First-principles data

Crystal; Space group; Case; Theory; Remark; Result; measured
KAg3ZrS4; P-43m; -; r²SCAN; -; volume 27 Å³ per atom; -
Ir; I4/mmm; point defect Sc_{Ir}, 1-in-36 replacement; r²SCAN; -; density of states within about 0.4 eV of the Fermi level 0.888 states/eV per atom; -
Ca3AuAl3Ge2; P31m; point defect Zn_{Al}, 1-in-9 replacement; r²SCAN; -; substitution energy 0.1 eV; -
ordered Hg0.5Zn0.5S(0 1 0) surface; Pna21; film 11.9 angstroms in thickness; GGA-PBEsol; -; surface energy 0.3 J/m²; -
Sc4Co2Cu(10-11) surface; R-3m; film 11.2 angstroms in thickness; HSE; doubtful: it includes the strain energy of another functional's geometry; surface energy 1.7 J/m²; -
SrAl; Cmcm; Sn substituting for Al (4-fold site), 1 in 16; GGA-PBEsol; -; substitution energy -0.8 eV; -
In4Ga3AlAs8; Pm; neutral Ga-on-As antisite (site 2 of 8), 32-atom cell; HSE; -; calculated gap between filled and empty levels 0.000 eV; -
TlCuHfS3; Cmcm; (110) surface, 10.6 Å film; vdW-DF3-opt2; -; electron affinity 4.0 eV; -
ZrCuGa; F-43m; -; MS-B86bl; -; density of states within about 0.2 eV of the Fermi level 0.090 states/eV per atom; -
Ti5Al2N3; R-3m; Zr substituting for Ti (site 2 of 3), 1 in 20; HSE; -; density of states within about 0.4 eV of the Fermi level 0.351 states/eV per atom; -
Sc4BBrCl4; C2/m; (010) surface, 5.3 Å film; HSE; doubtful: it includes the strain energy of another functional's geometry; surface energy 1.0 J/m²; -
Pd5SnTe2; I4/mmm; free-standing 2D crystal, 2 ML; r²SCAN+D3(BJ); -; "mean distance to the nearest neighbour 2.683 Å; height between the outermost atoms 17.13 Å; mean spacing of the layers 9.748 Å"; -
SnAl2O4; Ama2; point defect V_{Sn}^{×}, pure-element reservoirs, 42-atom supercell; HSE; -; defect formation energy 4.7 eV; -
Hf4InC2As; P-6m2; point defect In_{i}^{×}, 32-site supercell; WC; -; density of states within about 0.4 eV of the Fermi level 0.271 states/eV per atom; -
Cd2SnSe4; I-42m; point defect Au_{Cd}, 1-in-10 replacement; r²SCAN; -; "lattice constant a 6.154 Å; lattice constant c 11.05 Å; mean distance from the doped site to its 4 nearest neighbours 2.574 Å; change in volume per atom -0.387 %"; -
SiC; R3m; sheet, 2 layers; DFT-LDA; -; calculated band gap 2.0 eV; bulk SiC (hexagonal, c = 1.5117 nm, P63mc): band gap = 2.86 eV (300 K)
Mg2CdTeO6; R3; point defect V_{Te}^{×}, pure-element reservoirs, 40-atom supercell; r²SCAN; -; defect formation energy 12.5 eV; -
VB2F8; C2/m; point defect B_{i}^{×}, pure-element reservoirs, 33-atom supercell; HSE06+D3(BJ); doubtful: it includes the strain energy of another functional's geometry; defect formation energy 3.7 eV; -
ordered Cd0.5Zn0.5Te(1 1 0) surface; Pmc21; film 11.5 angstroms in thickness; HSE12; -; calculated smallest direct gap 2.484 eV; -
La3IrPd2Sn3; P-62m; -; AM05; -; density of states within about 0.4 eV of the Fermi level 0.492 states/eV per atom; -
PbCd3Se2Te2; Cm; -; DFT-LDA; -; "calculated widest gap near the Fermi level 0.785 eV; calculated gap between filled and empty levels 0.785 eV"; -
LiH3O2; C2/m; point defect V_{H}^{×} (site 2 of 2), 48-site supercell; HSE06+D3; -; "calculated widest gap near the Fermi level 3.698 eV; calculated gap between filled and empty levels 3.167 eV; net spin moment of the cell 1 μB"; -
La12AgAl3; P4/mmm; point defect Cd_{Al} (site 2 of 2), 1-in-6 replacement; GGA-PBEsol; -; density of states within about 0.4 eV of the Fermi level 1.243 states/eV per atom; -
MoO3; Pnna; neutral F interstitial, 32-atom cell, O-rich; MS0; doubtful: it includes the strain energy of another functional's geometry; defect formation energy 1.1 eV; -